DFT results

Compound & Symmetry & Case & Theory & Remark & ΔE$_{seg}$, most favourable site in the fault, negative values favouring segregation [eV] \\
\hline
InN & P6$_{3}$mc & interstitially incorporated copper at the (10$\bar{1}$0)-plane IDB* between inversion domains, charge state +1 & PBEsol on r²SCAN geometries & not checked against measurements & -0.666 \\